Simulation summary

At the LAK level, Mo3NbTa2 (P4/mmm, no. 123) shows a DOS within ~0.2 eV of EF of 0.768 states/eV per atom.
According to AM05, ZrRuFeSn (F-43m) has a DOS within ~0.2 eV of EF of 0.175 states/eV per atom and a ⟨vF⟩ of 2.100 10⁵ m/s.
At the LDA level, Cu2BaP4 (I4/mmm, no. 139) shows a DOS within ~0.2 eV of EF of 0.343 states/eV per atom.
According to r²SCAN, InCu2Sb (R-3m) has a DOS within ~0.2 eV of EF of 0.375 states/eV per atom and a ⟨vF⟩ of 11.16 10⁵ m/s.
At the LDA level, NiLaMgSi2 (I-4m2, no. 119) shows a DOS within ~0.2 eV of EF of 0.286 states/eV per atom.
According to r2SCAN+rVV10, Zn2Ni2NbTi (P-3m1, no. 164) has a DOS within ~0.2 eV of EF of 0.413 states/eV per atom, a Drude plasma energy ħω_p averaged over directions of 4.385 eV, an ωp (basal plane) of 3.405 eV, a Drude plasma frequency for light polarized along c of 5.874 eV, a ρ0λ averaged over transport directions of 13.14 10⁻¹⁶ Ω m² and a resistivity–mean free path product in the basal plane of 18.14 10⁻¹⁶ Ω m².
At the PBEsol level, Pd2W (Immm, no. 71) (+3% biaxial strain in the (001) plane, other dimensions held) shows a DOS within ~0.2 eV of EF of 0.603 states/eV per atom, a ⟨vF⟩ of 4.868 10⁵ m/s, a strain-induced change in total energy of 48.22 meV/atom and a half-trace of the in-plane stress tensor (compression negative) of 16.24 GPa.
At the LDA level, CuSc2Mg (P4/mmm, no. 123) (remark: doubtful: the average over energy may be far from the value at the Fermi level itself, and can even change the other way) shows a DOS within ~0.2 eV of EF of 0.935 states/eV per atom and a ⟨vF⟩ of 2.615 10⁵ m/s.
According to PBEsol, CdScLaMg (F-43m, no. 216) (+2% uniaxial strain along [100], other dimensions held) has a DOS within ~0.2 eV of EF of 1.236 states/eV per atom, a ⟨vF⟩ of 2.418 10⁵ m/s, a strain-induced change in total energy of 2.867 meV/atom and a tension-positive uniaxial stress of 1.741 GPa.
According to MS0, 1T-ZrTe2 (P-3m1) (+1.5% uniaxial strain along [1-100]) has a DOS within ~0.2 eV of EF of 0.237 states/eV per atom and a ⟨vF⟩ of 3.986 10⁵ m/s.
According to WC, Mo2WNb (Imm2, no. 44) has a DOS within ~0.2 eV of EF of 0.472 states/eV per atom and a ⟨vF⟩ of 7.319 10⁵ m/s.
According to PBEsol+SOC, NbRuO4 (Cmmm) has a DOS within ~0.2 eV of EF of 0.677 states/eV per atom.
According to LDA, WHfN2 (P-6m2, no. 187) has a DOS within ~0.2 eV of EF of 0.395 states/eV per atom and a ⟨vF⟩ of 6.064 10⁵ m/s.
According to HISS+SOC, InSrLa2 (P4/mmm, no. 123) (remark: doubtful) has a DOS within ~0.2 eV of EF of 1.318 states/eV per atom.
At the LDA (VWN) level, HfAs2 (P4/nmm, no. 129) shows a DOS within ~0.2 eV of EF of 0.306 states/eV per atom.
At the SG4 level, ZnCuPtSr (R3m, no. 160) shows a DOS within ~0.2 eV of EF of 0.391 states/eV per atom and a ⟨vF⟩ of 6.126 10⁵ m/s.
According to HSE06, ZrGe (P63/mmc, no. 194) has a DOS within ~0.2 eV of EF of 0.260 states/eV per atom and a ⟨vF⟩ of 6.080 10⁵ m/s.
According to PBEsol, Ag5Pt (P4/mmm, no. 123) has a DOS within ~0.2 eV of EF of 0.341 states/eV per atom, a Drude plasma energy ħω_p averaged over directions of 7.461 eV, an ωp (basal plane) of 7.781 eV, a Drude plasma frequency for light polarized along c of 6.777 eV, a ρ0λ averaged over transport directions of 9.293 10⁻¹⁶ Ω m² and a resistivity–mean free path product in the basal plane of 8.285 10⁻¹⁶ Ω m².
At the PBEsol level, AlZnAgSc (F-43m, no. 216) (+1% biaxial strain in the (001) plane) (remark: doubtful: the average over energy may be far from the value at the Fermi level itself, and can even change the other way) shows a DOS within ~0.2 eV of EF of 0.307 states/eV per atom.
At the HSE06 level, PtV2Si2 (Immm, no. 71) (on the lattice of V2NiSi2) shows a DOS within ~0.2 eV of EF of 0.352 states/eV per atom.
At the r2SCAN+SOC level, Ag2B (Pnnm) shows a DOS within ~0.2 eV of EF of 0.398 states/eV per atom.
At the PBEsol level, Ca2Rh (Fm-3m) shows a DOS within ~0.2 eV of EF of 0.789 states/eV per atom, a ⟨vF⟩ of 3.887 10⁵ m/s, a shear modulus (VRH average) of 15.92 GPa, a Young's modulus (Voigt–Reuss–Hill average) of 42.62 GPa, an elastic constant C11 of 96.34 GPa and an elastic constant C12 of 17.82 GPa.
According to r2SCAN+SOC, AlZrY (P4/nmm, no. 129) has a DOS within ~0.2 eV of EF of 0.930 states/eV per atom.
At the PBEsol level, YScOSe2 (P4/nmm) shows a DOS within ~0.2 eV of EF of 0.217 states/eV per atom, a shear modulus (VRH average) of 28.39 GPa, a Young's modulus (Voigt–Reuss–Hill average) of 75.69 GPa, an elastic constant C11 of 144.3 GPa, an elastic constant C12 of 60.24 GPa and an elastic constant C13 of 42.09 GPa.